DFT results

We ran r2SCAN+rVV10 on Rb2Tl2GeO4 (P2_1/m) and found that its Rb 4p PDOS per atom integrated over occupied states is 5.9, its mean energy of the filled rubidium 4p states measured from the valence band edge is -10.03 eV, its Tl 6s PDOS per atom integrated over occupied states is 1.6, its mean energy of the filled thallium 6s states measured from the valence band edge is -4.02 eV, its Tl 6p PDOS per atom integrated over occupied states is 0.9 and its mean energy of the filled thallium 6p states measured from the valence band edge is -2.89 eV. We ran DFT-r2SCAN on La4Cd3In (R-3m) and found that its In 5s PDOS per atom integrated over occupied states is 1.3, its centroid of the occupied In 5s PDOS (EF = 0) is -5.30 eV, its In 5p PDOS per atom integrated over occupied states is 2.3 and its centroid of the occupied In 5p PDOS (EF = 0) is -1.29 eV.